According to r2SCAN, rhombohedral Al$_2$MgO$_6$Ti (R3, No. 146) has an ω$_{LO}$,max of 839 cm⁻¹. At the r2SCAN level, monazite-type lanthanum orthoarsenate shows a per-axis rms displacement of La atoms from equilibrium at 298 K of 0.075 Å, a per-axis rms displacement of As atoms from equilibrium at 298 K of 0.070 Å and a per-axis rms displacement of O atoms from equilibrium at 298 K of 0.102 Å. At the r²SCAN+rVV10 level, trigonal AlAsSSi (P3m1, No. 156) (at T = 300 K) shows a κ$_L$ along a in a single 100 nm grain of 19 W/m-K, an intragrain lattice thermal conductivity along b for a grain size of 100 nm of 19 W/m-K and a c-axis κ$_{ph}$ within one 100 nm crystallite of 1.1 W/m-K. At the r2SCAN level, monoclinic SSe$_2$Zn$_3$ (Cc, No. 9) (at T = 300 K) shows a force from third-order IFCs as % of that from second-order IFCs at classical thermal displacements of 21 and a 4ph percentage of the scattering rate of heat-carrying modes of 13.